First-principles data

Sr2Mn2SbAs3 (space group Imm2)
functional: r2SCAN+rVV10
volume: 24.1 Å³ per atom

LuThN2 (space group I41/amd)
functional: DFT (r2SCAN)
volume: 15.4 Å³ per atom

Pb(BF4)F (space group P-421m)
functional: DFT (r2SCAN)
volume: 14.3 Å³ per atom

CrIr2O6 (space group P42/mnm)
functional: r2SCAN+U
volume: 10.4 Å³ per atom

NaRhH4 (space group Cmcm)
functional: DFT (r2SCAN)
volume: 9.0 Å³ per atom

CrNiP (space group Pnma)
functional: DFT (r2SCAN)
volume: 11.8 Å³ per atom

La2Mg3Bi4 (space group P-3m1)
functional: DFT (PBE)
volume: 34.0 Å³ per atom

MnTlAs (space group P4/mmm)
functional: DFT (r2SCAN)
volume: 23.7 Å³ per atom